Simulation summary

Crystal & Case & Functional & Remark & Result \\
\hline
otherwise H-saturated Si(110) surface & band of the Si-H stretch of SiH3 bonded to Ge (2 modes per cell) at the reacting site after the step SiH4(g) → SiH3* + H* (at two bonded surface atoms (bare Ge and bare Ge)), 1.3 nm² surface cell & DFT (PBEsol) & not checked against measurements; the product may have lower forms; rough, from few k-points & in-plane IR intensity per cell (x + y) 120 km/mol \\
amorphous InGaZnO$_{4}$ surface carrying 6.9 × 10¹⁴ OH/cm² & band of the bend of OH bonded to two Zn (the 2nd highest in wavenumber of 3 such; one mode per cell), 1.2 nm² surface cell & r²SCAN+rVV10 & not checked against measurements; one small patch, and a learned potential made the glass & integrated IR absorption intensity per cell, polarised along the surface normal 0.8 km/mol \\
hydroxylated α-Al$_{2}$O$_{3}$(0001) (15.3 bridging OH/nm²) & band of the O-Si stretch of SiH3 bonded to O (mixed with the antisymmetric deformation of SiH3 bonded to O; skeletal bend at Al bonded to six O; one mode per cell) at the reacting site after the step O-H* + SiH3(NSi2H6) → O-SiH3* + disilazane, 1.4 nm² surface cell & DFT (PBEsol) & not checked against measurements; the product may have lower forms & integrated IR absorption intensity per cell, polarised along the surface normal 79 km/mol \\
hydroxylated MgO(111), with 13.1 bridging OH per nm² & band of the Hf-O stretch of O bonded to Hf and three Mg (mixed with the skeletal bend at Mg bonded to six O; bend of OH bonded to three Mg; one mode per cell) at the reacting site after the step O-H* + HfCl4 → O-HfCl3* + HCl, 0.9 nm² cell & rev-vdW-DF2 & not checked against measurements; the product may have lower forms & integrated IR absorption intensity per cell, polarised along the surface normal 43 km/mol \\
NH$_{2}$/NH-terminated β-Si$_{3}$N$_{4}$(0001) (6.0 NH$_{2}$ nm⁻², 6.0 NH nm⁻²) & band of the bend of NH bonded to two Si (one mode per cell) at the reacting site before the step N-MoF5* + N2H4 → N-MoF4(NHNH2)* + HF (earlier: MoF6 binds at N-H and loses F as HF; one surface proton had also moved), 1.5 nm² surface cell & rev-vdW-DF2 & not checked against measurements & integrated IR absorption intensity per cell, polarised along the surface normal 5.2 km/mol \\
amorphous HfO$_{2}$ surface carrying 6.7 × 10¹⁴ OH/cm² & band of the O-H stretch of hydrogen-bonded OH bonded to two Hf (the lower in wavenumber of 2 such; one mode per cell), 1.2 nm² surface cell & DFT (PBEsol) & not checked against measurements; one small patch, and a learned potential made the glass & integrated IR absorption intensity per cell, polarised along the surface normal 250 km/mol \\
α-cristobalite SiO2(101) with 4.9 NH2 per nm² & band of the rock of NH2 bonded to Si (mixed with the motion of the slab's own bonds; 3 modes per cell) at the reacting site before the step N-H* + Hf(NEtMe)4 → N-Hf(NEtMe)3* + HNEtMe, 1.6 nm² cell & DFT (PBEsol) & not checked against measurements; one of several forms of this termination & integrated IR absorption intensity per cell, polarised along the surface normal 2.6 km/mol \\
4H-SiC(0001) with each surface Si atom singly terminated by hydrogen & band of the umbrella of CH3 bonded to Si (3 modes per cell) at the reacting site after the step Si-H* + SiMe3(NMe2) → Si-SiMe3* + HNMe2, 1.0 nm² surface cell & r²SCAN+rVV10 & not checked against measurements; the product may have lower forms & integrated IR absorption intensity per cell, polarised along the surface normal 7.7 km/mol \\